| Compound | Case | Method | Remark | Result |
|---|---|---|---|---|
| low-density a-InGaZnO₄ (ρ = 5.53 g/cm³) | O atom (bonded to 2 In and 1 Ga; 3.16 Å from the defect) at an O vacancy holding one H (charge +1; as H on metal; the missing O was bonded to 2 In and 1 Ga; nearest metals In at 2.0 Å, In at 2.2 Å, Ga at 2.9 Å, Ga at 3.1 Å and Zn at 3.2 Å) | LAK on r²SCAN geometries | such values missed their lab check; a learned potential made the glass | quadrupole coupling C_Q of ¹⁷O 5.15 MHz |
| methyl-functionalized amorphous SiO₂ (model of SiOCH) with 2.8 Si-CH₃/nm² and 1.4 OH/nm² | reaction O-H* + Ru(tmm)(CO)3 → O-Ru(CO)3(tmm·H)* (Ru(tmm)(CO)3 = tricarbonyl(trimethylenemethane)ruthenium) at a full inhibitor layer of butyl(dimethylamino)dimethylsilane (bound by SiMe2(nBu)(NMe2) + H* → SiC6H15* + C2H7N; 0.7 per nm²), 1.45 nm² supercell, gas pressure 10 Pa | transition-state theory on HSE06-D3(BJ)//r²SCAN+rVV10 | not checked against measurements; a higher saddle may lie on the way; an unconfirmed saddle; one patch of a glass that a learned potential made; the slab may have a lower form; with estimated vibrations | Arrhenius activation energy of the reaction from the adsorbed state (250 °C) 1.68 eV; log10 of the rate constant of the reaction from the adsorbed state in s⁻¹ (250 °C) -3.1; log10 of the reverse rate constant in s⁻¹ (250 °C) 5.0; log10 of the forward rate per site in s⁻¹, ignoring the reverse reaction (250 °C) -11.1 |